Simulation summary

rev-vdW-DF2 predicts that an adlayer of cymene on Ru(0001) (1.59 nm² cell, cymene: p-cymene) (remark: not checked against measurements) has an average adsorption energy per adsorbate at a coverage of 0.6 nm⁻² (negative if bound) of -2.75 eV, an average adsorption energy per adsorbate at a coverage of 1.3 nm⁻² (negative if bound) of -2.58 eV and an average adsorption energy per adsorbate at a coverage of 1.9 nm⁻² (negative if bound) of -2.39 eV.